{"formula": "Al3CeNi2", "sg": "P6/mmm, #191", "xc": "BEEF-vdW", "volume per atom [Å^3/atom]": 16.5}